First-principles data

With HSE06 hybrid DFT, we obtain for C(O)-Y(Hf) in orthorhombic hafnium(IV) oxide (Pca2_1, No. 29) (charge 0, spin 1/2, on the O site with 4 Hf at a mean 2.18 Å, about C1 symmetry, nucleus: O with 1 C at 1.44 Å and 4 Hf at 2.16 to 2.74 Å, 1.44 Å from the atom with the most spin) (remark: the electron may be partly the host's own) a spin-up minus spin-down p occupation in the atom's PAW sphere of 0.073 electrons.